First-principles data

Within HISS+SOC, the (110) surface of BaSrMgAs2 [Cmc21] (13.1 Å film) is found to have an ionisation energy of 3.19 eV.
Within BEEF-vdW, tetragonal FeRh5Ga4(110) surface [P4/mmm] (thickness t = 4.2 Å) is found to have a calculated energy band gap of 0.00 eV.
The (001) surface of NaFeF3 [Pnma] (8.1 Å film) was studied in DFT-HSE06, where its calculated energy band gap equals 3.18 eV.
tetragonal Mn2Fe5Co(100) surface [I4mm] (thickness t = 7.9 Å) was studied in DFT-r2SCAN, where its calculated energy band gap equals 0.00 eV.
trigonal LaAuAs(11-20) surface [P3m1] (thickness t = 4.4 Å) was studied in DFT-PBEsol, where its γ_surf equals 1.01 J/m².
Within DFT-HSE06, trigonal BaMgAu2Al2(11-20) surface [P-3m1] (thickness t = 9.0 Å) is found to have a workfunction of 3.48 eV.
Within DFT-HSE06, monoclinic KAg3Te2 [C2/m] is found to have a calculated direct gap E_g,dir of 1.036 eV.
hexagonal Sc3RhIn3Sn2(10-10) surface [P-62m] (thickness t = 12.7 Å) was studied in DFT-HSE06, where its workfunction equals 3.79 eV.
Within HSEsol, a substitutional beryllium impurity at the silicon site in monoclinic Sr2SiO4 (1 out of 4) is found to have a calculated width of the largest electronic gap close to E_F of 3.429 eV, a calculated electronic gap between occupied and empty levels of 2.494 eV, a M_tot per cell of 2 μB and a largest local spin magnetic moment μ_spin of 0.619 μB.
Within DFT-HSE06, monoclinic Ti3V2C5(010) surface [C2/m] (thickness t = 4.2 Å) is found to have a near-Fermi-level density of states (DOS, window half-width ≈ 0.2 eV) of 0.312 states/eV per atom.
Within BEEF-vdW, a substitutional cadmium impurity at the tin site in tetragonal Pd9Ag2Sn [P4/mmm] (1 out of 4) is found to have a ΔE_sub of 0.81 eV.
Within DFT-PBEsol, a substitutional nickel impurity at the tantalum site in rhombohedral TaS2 [R-3m] (1 out of 8) is found to have a near-Fermi-level density of states (DOS, window half-width ≈ 0.4 eV) of 0.510 states/eV per atom, a M_tot per cell of 0.000 μB and a largest local spin magnetic moment μ_spin of 0.000 μB.
tetragonal KTlSe2 [I4/mcm] was studied in SevenNet-0 (machine-learned potential), where its mean atomic volume equals 31.3 Å³/atom.
Within HSE12+SOC, trigonal Ba2MgF6(10-10) surface [P-3m1] (thickness t = 9.9 Å) is found to have a calculated energy band gap of 7.26 eV.
monoclinic ZrO2(110) surface (thickness t = 10.9 Å) was studied in DFT-HSE06, where its ⟨d_NN⟩ equals 2.036 Å, its height difference between the highest and lowest nuclei in the film equals 9.312 Å and its separation of the closest pair of atoms equals 1.930 Å.
Within DFT-PBEsol, tetragonal SrRhCoAs2(100) surface [I-4m2] (thickness t = 3.9 Å) is found to have a net magnetization of 0.18 μB per atom.
A substitutional silicon impurity at the thallium site in cubic Cs2NaTlF6 [Fm-3m] (1 out of 4) was studied in mBJ, where its largest local spin magnetic moment μ_spin equals 0.170 μB.
Within DFT-r2SCAN, a substitutional germanium impurity at the lead site in cubic FrPbF3 [Pm-3m] (1 out of 7) is found to have a lattice constant a of 4.804 Å, an avg. dopant–NN distance (6 neighbors) of 2.241 Å and a volume change per atom of -3.073 %.
Within DFT-PBEsol, monoclinic HfMoZr4N6 [Pm] (remark: doubtful: the cell and its end members may not have kept one structure) is found to have an E_mix (ref. HfZr2N3 and MoZr2N3, both P21/m) of 1.637 meV per atom.
RbH2SeI [Pmma] was studied in DFT-HSE06 (remark: doubtful: it relaxed to a cell whose proportions differ from the given one's by over 8%), where its calculated width of the largest electronic gap close to E_F equals 4.527 eV and its calculated electronic gap between occupied and empty levels equals 4.527 eV.
The (101) surface of Cu2ZnBr4 [I-42m] (14.9 Å film) was studied in HSEsol, where its electron affinity (EA) equals 3.63 eV.
tetragonal LaYGa2 [P4/mmm] was studied in DFT-PBEsol, where its B_0 equals 65 GPa.
Within DFT-HSE06, the (001) surface of cubic Zr2C [Fd-3m] (7.0 Å film) is found to have a workfunction of 3.50 eV.
Within SevenNet-l3i5 (machine-learned potential), Ba substituting for Ca in cubic CaSiO3 perovskite [Pm-3m] (1 in 8) is found to have a ΔE_sub of 2.20 eV.